First-principles data

r²SCAN gives the (100) face of strontium scandium oxide SrSc$_4$O$_6$ [Cmcm, no. 63] (SrSc$_4$O$_6$-terminated, with SrSc$_4$O$_6$ beneath) an isotropic part of the surface stress tensor (positive for tension) of 0.6 N/m.
r²SCAN+rVV10 predicts that the (210) surface of rock-salt SrS [Fm-3m] (ending in SrS over SrS) has an isotropic part of the surface stress tensor (positive for tension) of 0.5 N/m.
r²SCAN predicts that the (101) face of yttrium scandium aluminum carbide YSc$_2$AlC [P4/mmm, no. 123] (terminated by a half-occupied layer of YSc, with ScAlC beneath) has an isotropic part of the surface stress tensor (positive for tension) of 1.5 N/m.
r²SCAN predicts that the (010) surface of NpPt [Cmcm] (ending in Np over Pt) has an isotropic part of the surface stress tensor (positive for tension) of 1.7 N/m.